Task: estimate the r²SCAN result for Na2LiAlP2 (Cmce).
Answer: avg. Bader charge (Na) 0.83 e, avg. Bader charge (Li) 0.86 e, avg. Bader charge (Al) 2.10 e and avg. Bader charge (P) -2.31 e

Task: estimate the r²SCAN result for CaPdAs (Pnma).
Answer: avg. Bader charge (Ca) 1.40 e, avg. Bader charge (Pd) -0.58 e and avg. Bader charge (As) -0.82 e

Q: What does r²SCAN give for Sc5Ni2Au (I4/mcm)?
A: The avg. Bader charge (Sc) is 1.37 e, the avg. Bader charge (Ni) is -2.07 e and the avg. Bader charge (Au) is -2.64 e.

Q: What does r²SCAN give for AuSn2 (R-3m)?
A: The avg. Bader charge (Au) is -0.92 e and the avg. Bader charge (Sn) is 0.46 e.

Task: estimate the r²SCAN result for SrAuZn (P-6m2).
Answer: avg. Bader charge (Sr) 1.41 e, avg. Bader charge (Au) -1.28 e and avg. Bader charge (Zn) -0.13 e

Task: estimate the r²SCAN result for Na6HF5 (C2/m).
Answer: avg. Bader charge (Na) 0.88 e, avg. Bader charge (H) -0.79 e and avg. Bader charge (F) -0.90 e

Q: What does r2SCAN+rVV10 give for K3SmAc2S6 (C2/m)?
A: The avg. Bader charge (K) is 0.81 e, the avg. Bader charge (Sm) is 1.97 e, the avg. Bader charge (Ac) is 2.05 e and the avg. Bader charge (S) is -1.42 e.

Task: estimate the r2SCAN+rVV10 result for SrCuBi (P63/mmc).
Answer: avg. Bader charge (Sr) 1.41 e, avg. Bader charge (Cu) -0.29 e and avg. Bader charge (Bi) -1.12 e

Q: What does r²SCAN give for CaAl2O4 (P2_1)?
A: The avg. Bader charge (Ca) is 1.64 e, the avg. Bader charge (Al) is 2.56 e and the avg. Bader charge (O) is -1.69 e.

Task: estimate the r2SCAN+U+rVV10 result for Sr3Cu2O4I2 (I4/mmm).
Answer: avg. Bader charge (Sr) 1.55 e, avg. Bader charge (Cu) 1.01 e, avg. Bader charge (O) -1.31 e and avg. Bader charge (I) -0.73 e

Q: What does r²SCAN give for Y3ZnIn3 (C2/m)?
A: The avg. Bader charge (Y) is 1.56 e, the avg. Bader charge (Zn) is -0.67 e and the avg. Bader charge (In) is -1.34 e.

Task: estimate the r²SCAN result for BaNi2Sn2 (C2/m).
Answer: avg. Bader charge (Ba) 1.27 e, avg. Bader charge (Ni) -0.48 e and avg. Bader charge (Sn) -0.15 e

Task: estimate the r²SCAN result for BaAg2SiO4 (I-42m).
Answer: avg. Bader charge (Ag) 0.59 e, avg. Bader charge (Ba) 1.57 e, avg. Bader charge (Si) 3.29 e and avg. Bader charge (O) -1.51 e

Task: estimate the r²SCAN result for AuScS2 (C2/c).
Answer: avg. Bader charge (Au) 0.20 e, avg. Bader charge (Sc) 1.88 e and avg. Bader charge (S) -1.04 e

Q: What does r²SCAN give for CuMn3Cr8Se16 (R3m)?
A: The avg. Bader charge (Cu) is 0.50 e, the avg. Bader charge (Mn) is 1.15 e, the avg. Bader charge (Cr) is 1.27 e and the avg. Bader charge (Se) is -0.88 e.

Task: estimate the r²SCAN result for Ba3YAl8 (R3m).
Answer: avg. Bader charge (Ba) 0.93 e, avg. Bader charge (Y) 1.46 e and avg. Bader charge (Al) -0.53 e

Task: estimate the r²SCAN result for LaGaF6 (Fm-3m).
Answer: avg. Bader charge (La) 2.42 e, avg. Bader charge (Ga) 2.23 e and avg. Bader charge (F) -0.78 e

Q: What does r²SCAN give for Cu8Au2Ge (C2/m)?
A: The avg. Bader charge (Cu) is 0.15 e, the avg. Bader charge (Au) is -0.58 e and the avg. Bader charge (Ge) is -0.03 e.

Q: What does r²SCAN give for Sr2Cu4InSn3 (P-4m2)?
A: The avg. Bader charge (Sr) is 1.39 e, the avg. Bader charge (Cu) is -0.43 e, the avg. Bader charge (In) is -0.01 e and the avg. Bader charge (Sn) is -0.34 e.

Q: What does r2SCAN+rVV10 give for C6H8BaO10S2 (P-1)?
A: The avg. Bader charge (Ba) is 1.74 e, the avg. Bader charge (H) is 0.50 e, the avg. Bader charge (C) is 0.15 e, the avg. Bader charge (O) is -1.34 e and the avg. Bader charge (S) is 3.39 e.

Task: estimate the r²SCAN result for LaWN3 (R3m).
Answer: avg. Bader charge (La) 2.02 e, avg. Bader charge (W) 2.60 e and avg. Bader charge (N) -1.54 e

Task: estimate the r2SCAN+rVV10 result for AgSbO(SeO3)2 (Cmcm).
Answer: avg. Bader charge (Ag) 0.75 e, avg. Bader charge (Sb) 3.16 e, avg. Bader charge (Se) 2.15 e and avg. Bader charge (O) -1.17 e

Task: estimate the r²SCAN result for CaY2Cu4Ga2 (C2/m).
Answer: avg. Bader charge (Ca) 1.37 e, avg. Bader charge (Y) 1.57 e, avg. Bader charge (Cu) -0.77 e and avg. Bader charge (Ga) -0.72 e

Q: What does r²SCAN give for InGaWO6 (P-31c)?
A: The avg. Bader charge (In) is 2.08 e, the avg. Bader charge (Ga) is 2.04 e, the avg. Bader charge (W) is 3.17 e and the avg. Bader charge (O) is -1.21 e.

Q: What does r²SCAN give for La2Rh2Sn (Immm)?
A: The avg. Bader charge (La) is 1.38 e, the avg. Bader charge (Rh) is -1.15 e and the avg. Bader charge (Sn) is -0.47 e.

Task: estimate the r2SCAN+rVV10 result for Bi2HgF12 (P-1).
Answer: avg. Bader charge (Bi) 3.00 e, avg. Bader charge (Hg) 1.45 e and avg. Bader charge (F) -0.62 e

Q: What does r²SCAN give for CeMg2H7 (P4_12_12)?
A: The avg. Bader charge (Ce) is 1.81 e, the avg. Bader charge (Mg) is 1.69 e and the avg. Bader charge (H) is -0.74 e.

Q: What does r²SCAN give for CsFeHfS3 (P-1)?
A: The avg. Bader charge (Cs) is 0.82 e, the avg. Bader charge (Fe) is 0.69 e, the avg. Bader charge (Hf) is 2.14 e and the avg. Bader charge (S) is -1.21 e.

Task: estimate the r²SCAN result for CaAlSiO4(OH) (P212121).
Answer: avg. Bader charge (Ca) 1.62 e, avg. Bader charge (Al) 2.60 e, avg. Bader charge (H) 0.66 e, avg. Bader charge (Si) 3.30 e and avg. Bader charge (O) -1.64 e

Q: What does r2SCAN+rVV10 give for CsRbSnSe2S (C2/m)?
A: The avg. Bader charge (Cs) is 0.81 e, the avg. Bader charge (Rb) is 0.82 e, the avg. Bader charge (Sn) is 1.38 e, the avg. Bader charge (Se) is -1.00 e and the avg. Bader charge (S) is -1.02 e.

Q: What does r²SCAN give for Y4AgSeS2 (P2/m)?
A: The avg. Bader charge (Ag) is -1.79 e, the avg. Bader charge (Y) is 1.71 e, the avg. Bader charge (Se) is -1.61 e and the avg. Bader charge (S) is -1.71 e.

Task: estimate the r²SCAN result for Nb2VIr (P4_2/mmc).
Answer: avg. Bader charge (Nb) 0.77 e, avg. Bader charge (V) 0.76 e and avg. Bader charge (Ir) -2.30 e